DFT-r2SCAN predicts that O substituting for C at the 90° Shockley partial in C (Fd3̄m, No. 227) (Burgers vector 1/6⟨112⟩, line along ⟨110⟩, glide plane (111), core structure: glide set, with the double-period reconstruction, one defect per 10.1 Å of line) (remark: not checked against measurements) has a Fermi level above the bulk VBM at which the defect at the core changes between charge states +1 and 0 of 0.65 eV, a Fermi level above the bulk VBM at which the defect at the core changes between charge states 0 and -1 of 2.57 eV, a bulk defect level (+1/0) above Ev of 1.48 eV and a bulk defect level (0/-1) above Ev of 3.55 eV.
DFT-r2SCAN predicts that Zn substituting for Ga at the Ga core of a 30° Shockley partial in GaAs (F4̄3m, No. 216) (Burgers vector 1/6⟨112⟩, line along ⟨110⟩, glide plane (111), core structure: glide set, with its core atoms paired along the line, one defect per 16.0 Å of line) (remark: not checked against measurements; includes the potential of a charged line, which depends on the cell) has a Fermi level above the bulk VBM at which the defect at the core changes between charge states +1 and -1 of 0.57 eV.
DFT-r2SCAN gives Fe substituting for Si at the 90° Shockley partial in Si (Fd3̄m, No. 227) (Burgers vector 1/6⟨112⟩, line along ⟨110⟩, glide plane (111), core structure: glide set, with the double-period reconstruction, one defect per 15.4 Å of line) (remark: not checked against measurements) a Fermi level above the bulk VBM at which the defect at the core changes between charge states 0 and -1 of 0.37 eV, a bulk defect level (+1/0) above Ev of 0.07 eV and a bulk defect level (0/-1) above Ev of 0.34 eV.
DFT-r2SCAN gives interstitial Si at the Si core of the basal 90° Shockley partial in SiC (P63mc) (4H polytype, Burgers vector 1/3⟨1-100⟩, line along ⟨11-20⟩, glide plane (0001), core structure: glide set, with the double-period reconstruction, one defect per 12.3 Å of line) (remark: not checked against measurements) a Fermi level above the bulk VBM at which the defect at the core changes between charge states +2 and +1 of 0.92 eV, a Fermi level above the bulk VBM at which the defect at the core changes between charge states +1 and 0 of 1.63 eV, a Fermi level above the bulk VBM at which the defect at the core changes between charge states 0 and -1 of 2.15 eV, a bulk defect level (+3/+2) above Ev of 0.53 eV and a bulk defect level (+2/0) above Ev of 1.80 eV.
DFT-r2SCAN predicts that Be_Ga at the perfect screw dislocation in GaP (F4̄3m, No. 216) (Burgers vector 1/2⟨110⟩, line along ⟨110⟩, core structure: glide set, reconstructed with a double period, one defect per 15.4 Å of line) (remark: not checked against measurements) has a Fermi level above the bulk VBM at which the defect at the core changes between charge states +1 and -1 of 0.61 eV.
DFT-r2SCAN predicts that a Ge vacancy in the core of the 90° partial dislocation of Shockley type in Ge (Fd3̄m, No. 227) (Burgers vector 1/6⟨112⟩, line along ⟨110⟩, glide plane (111), core structure: glide set, with the double-period reconstruction, one defect per 16.1 Å of line) (remark: not checked against measurements) has a Fermi level above the bulk VBM at which the defect at the core changes between charge states 0 and -1 of 0.15 eV, a bulk defect level (0/-1) above Ev of 0.12 eV and a bulk defect level (-1/-2) above Ev of 0.20 eV.
DFT-r2SCAN predicts that interstitial Li at the threading screw (c-type) dislocation in GaN (P63mc) (Burgers vector [0001], line along [0001], lowest core structure found, one defect per 10.4 Å of line) (remark: not checked against measurements) has a Fermi level above the bulk VBM at which the defect at the core changes between charge states +1 and -1 of 1.67 eV.
DFT-r2SCAN predicts that Ga on Al's site at the threading mixed (a+c) dislocation in AlN (P63mc) (Burgers vector 1/3⟨11-23⟩, line along [0001], glide plane (1-100), lowest core structure found, one defect per 10.0 Å of line) (remark: not checked against measurements) has a Fermi level above the bulk VBM at which the defect at the core changes between charge states 0 and -2 of 2.85 eV.
HSE06 on r2SCAN geometries predicts that Si on In's site at the P core of the 30° Shockley partial in InP (F-43m) (Burgers vector 1/6⟨112⟩, line along ⟨110⟩, glide plane (111), core structure: glide set, with its core atoms paired along the line, one defect per 16.7 Å of line) (remark: not checked against measurements; includes the potential of a charged line, which depends on the cell) has a Fermi level above the bulk VBM at which the defect at the core changes between charge states +1 and -1 of 1.03 eV.